First-principles data

Mg3Cd (Pm-3m), (111) surface, 12.7 Å film
functional: GGA-PBEsol
mean nearest-neighbor separation: 3.103 angstrom
extent of the slab's atomic coordinates along the surface normal: 10.32 angstrom
shortest interatomic distance: 3.087 angstrom

Al<sub>4</sub>N<sub>3</sub>F<sub>3</sub> (No. 5), (100)-oriented surface, t<sub>film</sub> = 12.3 Å
functional: GGA-PBE
mean nearest-neighbor separation: 1.866 angstrom
extent of the slab's atomic coordinates along the surface normal: 11.60 angstrom
shortest interatomic distance: 1.800 angstrom